Simulation summary

DFT (r2SCAN) gives Hf$_{3}$Mn$_{2}$Ni [P4/mmm] a formation enthalpy of -0.15 eV atom⁻¹.

r²SCAN+U predicts that K$_{2}$NaNpO$_{4}$ [P2/m] has a formation enthalpy of -2.49 eV atom⁻¹.

DFT (r2SCAN) gives half-Heusler NbCoGe a formation enthalpy of -0.51 eV atom⁻¹.

DFT (r2SCAN) predicts that Zr$_{3}$Ni$_{2}$RuGa$_{3}$ [P-62m] has a formation enthalpy of -0.66 eV atom⁻¹.